Computed values

| compound | symmetry | experiment | functional | result |
|---|---|---|---|---|
| Ti2W2AlC3 | P63/mmc | - | DFT-r2SCAN | crystal density 9.26 g cm⁻³; energy of cohesion 6.93 eV per atom; electronic DOS g(E_F) 0.335 per eV per atom |
| AlCe2N3 | C2/c, monoclinic | - | DFT-r2SCAN | crystal density 6.60 g cm⁻³; formation energy ΔE_cp relative to the most competing phases 95 meV atom⁻¹; energy of cohesion 5.90 eV per atom |
| MnFe14Ga | Cmmm | - | DFT-r2SCAN | crystal density 7.87 g cm⁻³; formation energy ΔE_cp relative to the most competing phases 37 meV atom⁻¹; energy of cohesion 4.46 eV per atom; electronic DOS g(E_F) 0.71 per eV per atom |
| IrS2 | P-3m1 | IrS2 (Pnma): cohesive energy 4.77 eV per atom; IrS2 (orthorhombic, Pnma): density 8.43 g/cm³ | DFT-r2SCAN | crystal density 8.04 g cm⁻³; formation energy ΔE_cp relative to the most competing phases 143 meV atom⁻¹; energy of cohesion 4.72 eV per atom; electronic DOS g(E_F) 0.47 per eV per atom |
| Li2NaSF | P6_3/mmc, hexagonal | - | r2SCAN+rVV10 | crystal density 1.94 g cm⁻³; formation energy ΔE_cp relative to the most competing phases 44 meV atom⁻¹; energy of cohesion 3.75 eV per atom |
| Ca4GdCdTh3Br23 | Pm | - | r2SCAN+rVV10 | crystal density 5.33 g cm⁻³; formation energy ΔE_cp relative to the most competing phases 87 meV atom⁻¹; energy of cohesion 4.06 eV per atom |
| monoclinic GaInO3 | - | - | DFT-r2SCAN | crystal density 6.26 g cm⁻³; formation energy ΔE_cp relative to the most competing phases -1 meV atom⁻¹; energy of cohesion 4.72 eV per atom |
| AuV3C2 | R-3m, rhombohedral | - | DFT-r2SCAN | crystal density 9.18 g cm⁻³; formation energy ΔE_cp relative to the most competing phases 26 meV atom⁻¹; energy of cohesion 5.95 eV per atom; electronic DOS g(E_F) 0.44 per eV per atom |
| Ti7HfN8 | Fm-3m, cubic | - | revTPSS | crystal density 6.65 g cm⁻³; electronic DOS g(E_F) 0.42 per eV per atom |
| Ba3TeS2 | P-3m1, trigonal | - | r2SCAN+rVV10 | crystal density 4.66 g cm⁻³; formation energy ΔE_cp relative to the most competing phases 27 meV atom⁻¹; energy of cohesion 4.87 eV per atom |
| Ti8Al2Pb3N4 | Pm | - | DFT-r2SCAN | crystal density 7.26 g cm⁻³; formation energy ΔE_cp relative to the most competing phases 93 meV atom⁻¹; energy of cohesion 5.28 eV per atom; electronic DOS g(E_F) 0.55 per eV per atom |
| InYO3 | P6_3cm, hexagonal | - | DFT-r2SCAN | crystal density 5.97 g cm⁻³; formation energy ΔE_cp relative to the most competing phases 4 meV atom⁻¹; energy of cohesion 5.87 eV per atom |
| CsAg | Pm-3m | - | r2SCAN+rVV10 | crystal density 4.88 g cm⁻³; formation energy ΔE_cp relative to the most competing phases 139 meV atom⁻¹; energy of cohesion 1.83 eV per atom; electronic DOS g(E_F) 0.03 per eV per atom |
| MoAlO3 | R-3, rhombohedral | - | r2SCAN+U | crystal density 5.59 g cm⁻³; formation energy ΔE_cp relative to the most competing phases 20 meV atom⁻¹ |
| Nb4N5 | I4/m, tetragonal | - | DFT-PBEsol | crystal density 7.39 g cm⁻³; electronic DOS g(E_F) 0.20 per eV per atom |
| scheelite-type HoAsO4 | - | - | r2SCAN+rVV10 | crystal density 7.41 g cm⁻³; formation energy ΔE_cp relative to the most competing phases -312 meV atom⁻¹ |
| HfAlLaCaO6 | Pc, monoclinic | - | DFT-r2SCAN | crystal density 6.70 g cm⁻³; formation energy ΔE_cp relative to the most competing phases 43 meV atom⁻¹; energy of cohesion 6.89 eV per atom |
| Hf3N4 | Pnma, orthorhombic | Hf3N4 (cubic (c-Hf3N4), I-43d): density 13.06 g/cm³ | DFT-r2SCAN | crystal density 11.83 g cm⁻³; energy of cohesion 7.31 eV per atom |
| Ru2ErH5 | Cmmm, orthorhombic | - | DFT-r2SCAN | crystal density 8.73 g cm⁻³; formation energy ΔE_cp relative to the most competing phases 187 meV atom⁻¹; electronic DOS g(E_F) 0.32 per eV per atom |
| Pd5Pb | R-3m | - | DFT-r2SCAN | crystal density 12.63 g cm⁻³; formation energy ΔE_cp relative to the most competing phases 25 meV atom⁻¹; energy of cohesion 4.07 eV per atom; electronic DOS g(E_F) 0.82 per eV per atom |
| In3Zr | I4/mmm, tetragonal | - | DFT-r2SCAN | crystal density 8.08 g cm⁻³; formation energy ΔE_cp relative to the most competing phases -7 meV atom⁻¹; energy of cohesion 3.56 eV per atom; electronic DOS g(E_F) 0.32 per eV per atom |
| HgIr2Ca4Ge | I4/mcm, tetragonal | - | DFT-r2SCAN | crystal density 7.07 g cm⁻³; formation energy ΔE_cp relative to the most competing phases 221 meV atom⁻¹; energy of cohesion 3.77 eV per atom; electronic DOS g(E_F) 0.88 per eV per atom |
| RuTiAgO6 | Cmmm, orthorhombic | - | DFT-r2SCAN | crystal density 5.81 g cm⁻³; formation energy ΔE_cp relative to the most competing phases 89 meV atom⁻¹; energy of cohesion 4.90 eV per atom; electronic DOS g(E_F) 0.30 per eV per atom |
| NiCo2Sb3 | P6_3/mcm, hexagonal | - | DFT-r2SCAN | crystal density 8.94 g cm⁻³; formation energy ΔE_cp relative to the most competing phases 47 meV atom⁻¹; energy of cohesion 3.70 eV per atom; electronic DOS g(E_F) 0.44 per eV per atom |